DFT results

| compound | symmetry | system | method | remark | result |
|---|---|---|---|---|---|
| NbCo | Pm-3m, no. 221 | - | PBEsol | - | volume 14 Å³ per atom |
| ice VIII (dihydrogen monoxide) | - | +1% biaxial (001) strain at constant perpendicular cell length | CHGNet 0.3.0+D3(BJ) (machine-learned potential) | - | ΔE vs. the undeformed cell 0.276 meV per atom; mean in-plane normal stress in the tension-positive convention 0.690 GPa |
| MgPbBi2 | P4/mmm, no. 123 | -1.2% (001) biaxial strain | LDA | doubtful | ΔE vs. the undeformed cell 1.342 meV per atom |
| Ge2STe | R-3m | - | PET-OMAD-S (machine-learned potential) | - | B_0 62 GPa |
| CoIrAl2 | P4/mmm | on the lattice of CoAgAl2 | PBEsol | - | product of resistivity and electron mean free path along the c direction 7.021 10⁻¹⁶ Ω m² |
| ZrPtS4 | P2/m, no. 10 | -0.75% (100) biaxial strain | vdW-DF2 | - | conduction-band effective mass 0.44 m_0 |
| Sr2HfSnS6 | P4/mmm | at 2.5 GPa | PBE | - | calculated energy band gap 0.0 eV |
| FeCo4Ni3 | P3m1 | +1.8% shear strain between [11-20] and [1-100] | PBEsol | - | calculated energy band gap 0.0 eV |